Simulation summary

crystal	symmetry	case	functional	remark	Li 1s core-level shift with respect to Li_Ga in the -2 charge state [eV]
β-Ga2O3	C2/m	Ca on Ga's site next to Li on Ga's site, charge -1, on the Ga site with 4 O at 1.84 to 1.87 Å and the Ga site with 6 O at 1.94 to 2.07 Å, atom: Li with 4 O at 1.79 to 1.92 Å, part of the defect	PBEsol ΔSCF on r2SCAN geometries	such values missed their lab check, which had only other elements	0.42